First-principles data

formula  symmetry  case  functional  unit-cell parameter a [Å]  unit-cell parameter b [Å]  c [Å]  density ρ [g/cm³]  mean nearest-neighbour distance [Å]  shortest Zr–neighbor distance in the first coordination shell [Å]
Ba4SrZr5O15  Cmmm  +0.75% biaxial strain in the (001) plane  GGA-PBE  6.009  30.03  4.200  5.842  2.284  2.100